Computed values

* In3Bi (Fm-3m): PW91 computed VBM–CBM gap 0.00 eV
* AlGa3N6Sc2 (Cm, #8), at 6 GPa: PBE computed VBM–CBM gap 1.84 eV